First-principles data

Q: What does PBEsol give for a neutral B interstitial in Ta4CuTe4Se4 (space group I-4m2) (26-atom cell)?
A: The D(E) averaged from about 0.4 eV below to about 0.4 eV above EF is 0.411 states/eV per atom.

Q: What does HSE06 give for gallium incorporated on the zinc sublattice (Ga_{Zn}) in ZnNi₂Se₄ (space group No. 141) (1 in every 4 substituted) (remark: doubtful: it includes the strain energy of another functional's geometry)?
A: The substitution energy is 0.05 eV.